When Fe$_{2}$CoSe$_{4}$ in No. 12 is calculated with HSE06, the theoretical band gap is 0.00 eV.
We ran HSE06 on agmantinite (SnMnAg$_{2}$S$_{4}$) and found that its theoretical band gap is 1.71 eV. When SnMnAg2S4 (monoclinic) is measured, the band gap is 2.0 eV.
We ran r²SCAN on In$_{3}$RuSc$_{3}$Ge$_{2}$ in No. 189 and found that its theoretical band gap is 0.00 eV.
When Cs2Er2NpS6 in C2/m is calculated with r2SCAN+rVV10 (remark: 4f levels left out), the theoretical band gap is 1.52 eV.
When TcNb$_{4}$Ta$_{4}$ in No. 139 is calculated with r²SCAN, the theoretical band gap is 0.00 eV.
We ran HSE06 on Li$_{2}$Pb$_{9}$P$_{12}$O$_{40}$ in No. 2 and found that its theoretical band gap is 5.28 eV.
We ran HSE06 on CaLaInSn in F-43m and found that its theoretical band gap is 0.00 eV.
When HfPuCl$_{6}$ in No. 12 is calculated with HSE06, the theoretical band gap is 0.00 eV.
When ZnCoKH$_{6}$ in No. 149 is calculated with HSE06, the theoretical band gap is 3.23 eV.
We ran r²SCAN on PtSr$_{2}$SbO$_{6}$ in No. 12 and found that its theoretical band gap is 0.57 eV.
We ran HSE06 on SrPbTe2 in R-3m and found that its theoretical band gap is 2.14 eV.
We ran HSE06 on bismuth selenide chloride (BiSeCl) in No. 62 and found that its theoretical band gap is 2.53 eV.
When K3CaCe2O6 in C2/m is calculated with HSE06, the theoretical band gap is 0.51 eV.
When lutetium tritelluride (LuTe$_{3}$) in No. 63 is calculated with HSE06, the theoretical band gap is 0.00 eV.
We ran HSE06 on K3Mo2Br9 in P63/m and found that its theoretical band gap is 3.29 eV.
We ran HSE06 on YbCaI$_{4}$ in No. 10 and found that its theoretical band gap is 3.01 eV.